* dried amorphous SiO2 surface with strained, exposed Si and a free OH density of 1.4 nm⁻², surface Si atom (bonded to 4 O, and to O of the adsorbate; 1.5 Å below the adsorbate-free surface's top heavy atom) beside intact adsorbed SiPh(OMe)3, coverage 0.69 per nm²: r2SCAN+rVV10 (remark: one small patch, and a learned potential made the glass; the surface is metastable, as it has a lower form; at best metastable, as a reacted form is lower) Si-O bond length (min) 1.69 Å, maximum Si–O bond length 1.74 Å, Si–O bond length to the adsorbate 1.83 Å
* a single Si adatom on Mo(100): RPBE (remark: not checked against measurements) adsorption energy relative to the free atom (negative = bound) -6.250 eV
* monoclinic HfO2 (P21/c), Os-on-Hf substitution (Os_Hf), charge +3, spin 1/2, about C1 symmetry, nucleus: Hf with 7 O at 2.03 to 2.27 Å, 3.46 Å from the atom with the most spin: PBEsol on HSE06 geometries (remark: hardly checked against measurements for such a metal; the isotropic part lacks core polarization) Hf-177 isotropic HFCC 17.3 MHz, ¹⁷⁷Hf anisotropic hyperfine parameter b (A∥ = a + 2b) 2.25 MHz
* In-Ga-Zn oxide (amorphous, 2:1:1 metal atomic ratio), Ga atom (bonded to 5 O; to 4 O without the defect; 3.76 Å from the defect) at an O vacancy with one H 2.9 Å away (charge -1; as H on metal; the missing O was bonded to 2 In, 1 Ga and 1 Zn; the metals nearest to the vacant site are Ga at 1.6 Å, In at 1.9 Å, Zn at 2.3 Å, In at 2.3 Å and Zn at 3.0 Å): r2SCAN (remark: not checked against measurements; a learned potential made the glass; it may ionize in a larger cell; metals trap two of the electrons, and in HSE06 such forms are almost never as stable as charge +1; without the cell's charged background, about 0.2 eV higher per unit of positive charge; with the core hole its sign may differ) initial-state ΔBE(Ga 1s) vs. the Ga mean in the defect-free film -0.09 eV, initial-state chemical shift of the Ga 1s XPS binding energy from the same atom's defect-free value 0.04 eV
* NbH3Cl2 + SiH4 → NbH4Cl + SiH3Cl (gas-phase ligand exchange): ωB97X-D3(BJ) distance between the Nb and Cl atoms of the reacting bond in the first reactant 2.26 Å, Nb-Cl Mayer BO (reacting bond, reactant 1) 1.11, net charge on the Nb atom in reactant 1 by Hirshfeld partitioning 0.62 e, d(Si–H) of the reacting bond in the second reactant 1.48 Å, Si–H Mayer bond order in the second reactant (reacting bond) 0.96, Hirshfeld atomic charge q(Si) in the second reactant 0.29 e
* reaction H2* → 2 H* on Si-terminated MnP-type RhSi(011) (axes b < a < c) precovered with 8.8 Cl per nm², 1.58 nm² cell: r2SCAN+rVV10//rev-vdW-DF2 (remark: not checked against measurements) energy of reaction with all species adsorbed separately -0.70 eV
* amorphous Ga-Zn-O with Ga:Zn = 1:5, O atom (bonded to 4 Zn; 3.62 Å from the defect) at an O vacancy holding two H (charge +2; as one H on metal and a hydroxyl; the missing O was bonded to 2 Ga and 1 Zn; nearest metals Ga at 1.7 Å, Zn at 2.0 Å, Ga at 2.9 Å, Zn at 3.0 Å and Ga at 3.3 Å): HSE06 on r2SCAN geometries (remark: such values missed their lab check; a learned potential made the glass) ¹⁷O quadrupolar coupling constant C_Q -2.75 MHz
* unsupported (110) slab of rutile TiO2 (space group P42/mnm) containing 6 cation layers, 2×1 cell, bare, doped with 1 N for O and 1 F for O per 38 Å² cell, dopants in the middle layers: r2SCAN on r2SCAN+rVV10 geometries (remark: not checked against measurements) N solution energy with HF and NH3 as sources and H2O as sink 1.549 eV per N, absolute change in vacuum-level offset upon doping 0.13 eV
* reaction AlH3(N(CH3)3)* → AlH3* + N(CH3)3* on Al-terminated γ-TiAl(110) precovered with 8.8 CH3 per nm², 1.37 nm² cell: r2SCAN+rVV10//rev-vdW-DF2 (remark: the same calculation in rev-vdW-DF2 missed its lab check on clean surfaces' barriers; the surface itself rearranges; the layer rearranges into a lower form than its reference; it may split as it lands; counts from the reactant's rearranged layer; the search may have missed a lower arrangement of the layer; may include a further rebuilding of the surface; the layer is metastable; only an estimate, as no saddle converged; the slab's lower magnetic state isn't used) activation barrier relative to the adsorbed reactant 0.80 eV
* polar orthorhombic HfO2 (space group Pca2_1) with 6.25% of the cations replaced by Sr and 12.5% by Nb, stress-free, one quasi-random Hf26Nb4Sr2O64 cell, uniform polarization reversal with oxygen crossing the cation planes, through Pbcm: HSE06 on r2SCAN+rVV10 geometries computed E_gap (at the transition state) 4.21 eV
* In-Ga-Zn oxide (amorphous, 1:4:1 metal atomic ratio), O atom (neighbours Ga at 1.83 Å (which has 4 O), Ga at 1.99 Å (5 O), Zn at 2.09 Å (4 O); 3.23 Å from the defect) at an O vacancy (charge 0; the missing O was bonded to 2 Ga and 1 Zn; nearest metals Zn at 1.3 Å, Ga at 1.5 Å, Ga at 2.9 Å, Ga at 3.2 Å and Ga at 3.3 Å), 1 eV broadening, energy scale calibrated to ZnO's measured peak: LAK with a full core hole on r2SCAN geometries (remark: such values missed their lab check; a learned potential made the glass) photon energy at which the O K-edge absorption cross section first reaches 0.25 Mb 531.69 eV, intensity-weighted mean energy of the O K-edge absorption (528–548 eV) 538.46 eV, position of the 1st of 3 absorption peaks at the O K edge 533.8 eV, photon energy of O K-edge absorption peak 2 of 3 539.1 eV, hν at O K-edge XAS peak 3 of 3 544.2 eV
* adsorbed Al(CH3)2Cl2 on Al/Ru-terminated RuAl(110): rev-vdW-DF2 (remark: this method missed its lab check; a bond is so stretched that an adsorbate may be little more than its pieces; some starts fell apart, so it may be short-lived) formation energy referenced to solid Al and gas-phase CH4, HCl and H2 -2.91 eV
* ordinary near-interface As–As bond in Al2O3/GaAs(001) (As-terminated substrate), 1.5 Å into the GaAs from interface 2, the lower As-terminated (001) face of GaAs against Al2O3, total charge 0, reaction: As-As + H2O → As-OH + H-As: HISS + transition-state theory with a kT/h prefactor (remark: one path at one site in one model; the molecule starts bonded to another atom; may include a change elsewhere in the stack; not checked against measurements) log10(k_f/s⁻¹) with zero-point energy correction at 125 °C -21.9, log10(k_f/s⁻¹) with zero-point energy correction at 400 °C -7.4
* an O vacancy near the interface of amorphous HfO2 on monolayer WSe2, 2.0 Å into the amorphous HfO2 from interface 1, at a site bonded to 3 Hf, Fermi level at the VBM of monolayer WSe2, against O2 molecules: HSE06+D3(BJ) (remark: one site in one model; not checked against measurements) E_f (q = +1) 5.10 eV, E_f (q = 0) 6.70 eV
* Si–Si bond rupture in aqueous medium with F⁻ as the etching species (silicon represented by the cluster SiH2(SiH3)–SiH3), no further explicit waters, etchant at 1 mol/L, associative path: r2SCAN-D4/SMD//B3LYP-D4 (remark: this method missed its lab check; rough, as its top isn't a saddle; with so few waters the barrier may be far off) Gibbs energy of activation at 25 °C taken as the largest increase from the reactants or any preceding minimum 60.1 kJ/mol, per-bond log10 TST rate (rate in s⁻¹) for 1 M etchant at T = 25 °C 2.3
* gaseous B(SiMe3)Cl2, name: dichloro(trimethylsilyl)borane: binary-encounter-Bethe (BEB) theory on G0W0 levels//ωB97X-D3(BJ) (remark: not checked against measurements) total ionisation cross section σ_ion for 100 eV electrons 20.7 Å², total ionisation cross section σ_ion for 200 eV electrons 15.9 Å², total ionisation cross section σ_ion for 500 eV electrons 9.09 Å², total ionisation cross section σ_ion for 1000 eV electrons 5.44 Å²